{"compound": "chromium orthoniobate", "space_group": "C2/m", "system": "temperature: 300, mass of: Nb, mass: 180.9", "method": "Boltzmann equation in r2SCAN+U, with Nb's mass set to 180.9", "mean width of the phonons, as a share of their frequency, at 300 K by the Boltzmann equation in r2SCAN+U, with one element's mass changed [%]": 1.00, "share of the lattice thermal conductivity that is tunnelling between modes at 300 K by the Boltzmann equation in r2SCAN+U, with one element's mass changed [%]": 1.14, "share of the heat-carrying phonons' scattering that is by four-phonon collisions at 300 K by the Boltzmann equation in r2SCAN+U, with one element's mass changed [%]": 3.4, "free path beyond which half of the heat is carried at 300 K by the Boltzmann equation in r2SCAN+U, with one element's mass changed [nm]": 99.9}
{"compound": "potassium chromite", "space_group": "P63/mmc", "system": "temperature: 300, mass of: K, mass: 6.9", "method": "Boltzmann equation in r2SCAN+U, with K's mass set to 6.9", "mean width of the phonons, as a share of their frequency, at 300 K by the Boltzmann equation in r2SCAN+U, with one element's mass changed [%]": 0.56, "share of the lattice thermal conductivity that is tunnelling between modes at 300 K by the Boltzmann equation in r2SCAN+U, with one element's mass changed [%]": 0.68, "share of the heat-carrying phonons' scattering that is by four-phonon collisions at 300 K by the Boltzmann equation in r2SCAN+U, with one element's mass changed [%]": 5.3, "free path beyond which half of the heat is carried at 300 K by the Boltzmann equation in r2SCAN+U, with one element's mass changed [nm]": 26.6}
{"compound": "CrGaTeO6", "space_group": "P42nm", "system": "temperature: 300, mass of: Te, mass: 179.0", "method": "Boltzmann equation in r2SCAN+U, with Te's mass set to 179", "mean width of the phonons, as a share of their frequency, at 300 K by the Boltzmann equation in r2SCAN+U, with one element's mass changed [%]": 0.79, "share of the lattice thermal conductivity that is tunnelling between modes at 300 K by the Boltzmann equation in r2SCAN+U, with one element's mass changed [%]": 1.15, "share of the heat-carrying phonons' scattering that is by four-phonon collisions at 300 K by the Boltzmann equation in r2SCAN+U, with one element's mass changed [%]": 2.6, "free path beyond which half of the heat is carried at 300 K by the Boltzmann equation in r2SCAN+U, with one element's mass changed [nm]": 111.3}
{"compound": "ferrous dititanate", "space_group": "Cmcm", "system": "temperature: 300, mass of: Ti, mass: 157.2", "method": "Boltzmann equation in r2SCAN+U, with Ti's mass set to 157.2", "mean width of the phonons, as a share of their frequency, at 300 K by the Boltzmann equation in r2SCAN+U, with one element's mass changed [%]": 3.14, "share of the lattice thermal conductivity that is tunnelling between modes at 300 K by the Boltzmann equation in r2SCAN+U, with one element's mass changed [%]": 6.93, "share of the heat-carrying phonons' scattering that is by four-phonon collisions at 300 K by the Boltzmann equation in r2SCAN+U, with one element's mass changed [%]": 8.9, "free path beyond which half of the heat is carried at 300 K by the Boltzmann equation in r2SCAN+U, with one element's mass changed [nm]": 56.9}
{"compound": "Ni2GeO4", "space_group": "Fd-3m", "system": "temperature: 300, grain: 50, mass of: Ge, mass: 300.0", "method": "Boltzmann equation in r2SCAN+U, with Ge's mass set to 300", "mean width of the phonons, as a share of their frequency, at 300 K by the Boltzmann equation in r2SCAN+U, with one element's mass changed [%]": 0.98, "share of the lattice thermal conductivity that is tunnelling between modes at 300 K by the Boltzmann equation in r2SCAN+U, with one element's mass changed [%]": 1.46, "share of the heat-carrying phonons' scattering that is by four-phonon collisions at 300 K by the Boltzmann equation in r2SCAN+U, with one element's mass changed [%]": 3.0, "free path beyond which half of the heat is carried at 300 K by the Boltzmann equation in r2SCAN+U, with one element's mass changed [nm]": 328.2}
{"compound": "NFO", "space_group": "P4122", "system": "temperature: 300, mass of: Ni, mass: 180.0", "method": "Boltzmann equation in r2SCAN+U, with Ni's mass set to 180", "mean width of the phonons, as a share of their frequency, at 300 K by the Boltzmann equation in r2SCAN+U, with one element's mass changed [%]": 1.40, "share of the lattice thermal conductivity that is tunnelling between modes at 300 K by the Boltzmann equation in r2SCAN+U, with one element's mass changed [%]": 2.00, "share of the heat-carrying phonons' scattering that is by four-phonon collisions at 300 K by the Boltzmann equation in r2SCAN+U, with one element's mass changed [%]": 4.0, "free path beyond which half of the heat is carried at 300 K by the Boltzmann equation in r2SCAN+U, with one element's mass changed [nm]": 276.6}